r2SCAN+rVV10 predicts that C11H20AuClN4O in P-1, triclinic has an E(VB) − E(VB−1) of 0.11 eV. r2SCAN+U gives Ag5CuF8 in I-4, tetragonal a distance between the nearest copper and fluorine atoms of 1.91 Å and a distance between the nearest silver and fluorine atoms of 2.16 Å. r2SCAN + SOC predicts that Ba3SnCl8 in I4/mmm, tetragonal has a VB spin splitting of 0.00 meV, a k-linear spin-splitting coefficient of the valence band of 0.00 eV Å, a magnitude of the conduction-band spin splitting of 0.00 meV and a conduction-band spin-splitting coefficient α of 0.00 eV Å. r²SCAN predicts that ScPdSn2 in I4/mmm, tetragonal has an absorption cross section per particle volume (C_abs/V) for a small sphere immersed in water, 400 to 700 nm of 14 μm²/μm³ and an absorption cross section per particle volume (C_abs/V) for a small sphere immersed in water, 700 to 1350 nm of 3.4 μm²/μm³. r2SCAN+rVV10 shifted to the HSE06 gap predicts that C13H10ClN3O3 in P-1, triclinic has a threshold energy for direct absorption of 1 per micrometer of 3.87 eV, a calculated absorption onset relative to the band gap of 0.13 eV, a threshold energy for direct absorption of 10 per micrometer of 4.03 eV, a coefficient of direct absorption for 589 nm light of 0.00 per μm and an ideal PCE at 0.5 μm absorber thickness (direct transitions only) of 0.1 %. r²SCAN predicts that CaCo4P2 in P4_2/mnm, tetragonal has a magnitude of the Co quadrupole coupling constant of 24.2 MHz, a highest pure quadrupole resonance frequency of cobalt of 4.75 MHz, a P-site V_zz of 1.58 ×10²¹ V/m² and a η_Q(P) of 0.85. r²SCAN predicts that Sc6Pd5Sb in Cmmm, orthorhombic has an average Bader volume per Sc atom of 11.2 Å³, an average Bader volume per Pd atom of 25.4 Å³ and an average Bader volume per Sb atom of 30.6 Å³. r²SCAN predicts that BaSm2ZnO5 in Pnma has a conduction-band effective mass along b of 0.79 m₀, a conduction-band effective mass along c of 0.97 m₀ and a m_e* along a of 3.5 m₀. r²SCAN predicts that Sc3Zn4Sn2 in C2/m, monoclinic has a reflectivity (450 nm) of 46 %, a reflectivity (550 nm) of 48 %, a reflectivity (633 nm) of 51 % and a reflectivity (650 nm) of 51 %. r²SCAN gives Ca2Ni17 in R-3m, rhombohedral a Ni–Ni nearest-neighbor distance of 2.33 Å and a distance between the nearest calcium and nickel atoms of 2.93 Å. r²SCAN predicts that TlNpF5 in Immm has a m_e* of 6.30 m₀. r²SCAN predicts that Mn2As (dimanganese arsenide) in Pm, monoclinic has an electronic DOS at the Fermi energy of 0.49 per eV per atom.